{"formula": "Ba2CoWO6", "sg": "Fm-3m", "xc": "r2SCAN+U", "D_calc [g/cm3]": 7.59, "decomposition energy ΔEd (compound minus competing phases) [meV/atom]": -44}
{"formula": "NbIn32Sn16Te15", "sg": "P2", "xc": "r2SCAN+rVV10", "D_calc [g/cm3]": 5.63, "cohesive energy [eV per atom]": 3.00}